{"compound": "H2O10S2U", "space_group": "P2_1/c", "method": "DFT-r2SCAN", "m*h,b [m_0]": 17, "m* of holes at 9° from the a-axis [m_0]": 21, "valence-band hole effective mass at an angle of 9° to the reciprocal axis c* [m_0]": 30}
{"compound": "YFe4B4", "space_group": "P42/n", "method": "DFT-r2SCAN", "yttrium 4d occupation number per atom": 2.0, "mean energy of the filled yttrium 4d states measured from the Fermi level [eV]": -3.57, "iron 3d occupation number per atom": 6.8, "mean energy of the filled iron 3d states measured from the Fermi level [eV]": -2.78, "boron 2p occupation number per atom": 2.7, "mean energy of the filled boron 2p states measured from the Fermi level [eV]": -4.32}